{"formula": "LiAlSi(110)/Cu2O(110) interface", "xc": "r2SCAN+rVV10 with HSE06 band edges", "valence offset (film less substrate) [eV]": 0.75, "conduction offset (film less substrate) [eV]": -0.74}
{"formula": "CuGaS2(110)/InGaAs2(100) [zincblende (110)] interface", "xc": "r2SCAN+rVV10 with HSE06 band edges", "valence offset (film less substrate) [eV]": -0.72, "conduction offset (film less substrate) [eV]": 0.91}